formula, symmetry, case, method, remark, result, experiment
baddeleyite titanium dioxide, -, "+3% [010] uniaxial strain, lateral dimensions fixed", mBEEF, doubtful, effective mass of electrons 1.86 m0, "unstrained TiO2 (anatase, I41/amd): electron mass 1 m_e (approximate)"
ScSb3Se4TeS, Pm, -, HSE06+D3, -, d_min(Sc–first shell) 2.706 Å; longest Sc–neighbour distance in the first coordination sphere 2.804 Å, -
ordered CdSe0.5Te0.5, -, freestanding sheet, rev-vdW-DF2, -, mean nearest-neighbour (NN) spacing 2.825 Å; height difference Δz between the highest and lowest atoms 9.852 Å; length of lattice vector a 4.049 Å; average distance from the Cd site to the atoms in its nearest-neighbour shell 2.851 Å, -
Sc2RuCu, Fm-3m, -, DFT (PBEsol), -, formation energy per atom -0.44 eV per atom, -